formula & theory & remark & Allen-Feldman thermal conductivity at 600 K [W/m-K] \\
\hline
glassy Ge$_{0.11}$As$_{0.4}$Te$_{0.49}$ & r²SCAN+rVV10 & a learned potential made the glass; this method failed its lab check; its conductivities tend to be low & 0.133 \\